First-principles data

Pd2SSe (space group P-4m2)
functional: LDA
elastic constant C13: 114.2 GPa
elastic constant C33: 244.8 GPa
elastic constant C44: 10.46 GPa
Poisson's ratio (Hill average): 0.428
longitudinal speed of sound in a polycrystal: 4.385 km/s
transverse speed of sound in a polycrystal: 1.551 km/s

In₃ZnRh₄V₄ (space group #107)
functional: r2SCAN
density: 8.858 g/cm³
mean distance to the nearest neighbour: 2.624 Å
lattice constant a: 4.178 Å
lattice constant c: 22.02 Å
mean distance from Zn to its 14 nearest neighbours: 3.153 Å
mean distance from In to its 14 nearest neighbours: 3.192 Å

Al₃Co₄Ge (space group #123), (001) biaxial strain, ε = -3%
functional: HISS
remark: doubtful: the cells may be in different spin or electronic states, so their differences needn't come from the stated change; without LO-TO splitting
highest zone-center phonon: 378 cm⁻¹

orthorhombic Sb₂Se₃, (100) biaxial strain, ε = -3%
functional: RS-DDH
calculated smallest direct gap: 1.219 eV
experiment: unstrained Sb2Se3 (Pnma): smallest direct gap = 1.22 eV

GaIr₂Mg (space group #123)
functional: r2SCAN
formation energy: -0.5 eV per atom

Pb2CdSn2S5 (space group R-3m), +1.5% biaxial strain in the (0001) plane, other dimensions held
functional: PET-MAD-S 1.6 (machine-learned potential)
energy relative to the unstrained cell: 4.406 meV/atom
mean in-plane stress, positive in tension: 1.858 GPa

Sr4SnSe5 (space group R-3m)
functional: OFR2
formation energy: -1.8 eV per atom

BaAg2Te2 (space group P-3m1)
functional: PBEsol
calculated smallest direct gap: 0.879 eV

PdCuIn2 (space group P4/mmm)
functional: PBEsol
remark: without LO-TO splitting
highest zone-center phonon: 170 cm⁻¹

GaAlIn₂P₃As (space group #8)
functional: r2SCAN
remark: without LO-TO splitting
highest zone-center phonon: 398 cm⁻¹

AsSeCl (space group #156), (0001) biaxial strain, ε = +3%
functional: r2SCAN+D3(BJ)
remark: without LO-TO splitting
highest zone-center phonon: 262 cm⁻¹

Pd₂V (space group #71), uniaxial [001] strain of -2.4%
functional: MEAM (force field)
energy relative to the unstrained cell: 5.675 meV/atom
uniaxial stress, positive in tension: -5.558 GPa

Mo₃Ru₄Nb₂ (space group #164)
functional: HISS
density of states within about 0.2 eV of the Fermi level: 0.557 states/eV per atom

AlGaIn₂P₄ (space group #115)
functional: PBEsol
bulk modulus: 76 GPa

BaCaIrAgN (space group Imma)
functional: HSE06
density of states within about 0.4 eV of the Fermi level: 0.343 states/eV per atom
highest zone-centre vibration of the computed cell: 828.2 cm⁻¹
energy of mixing from Ba2IrAgN and Ca2IrAgN in the P4/mmm structure: 62.10 meV/atom

ScSb₂InO₆ (space group #146)
functional: r2SCAN
remark: doubtful
formation energy: -2.1 eV per atom